First-principles data

1. Na3LuI6 (sodium lutetium iodide) (No. 5): r2SCAN+rVV10 computed min. direct gap 3.96 eV, computed band gap including spin-orbit coupling 3.57 eV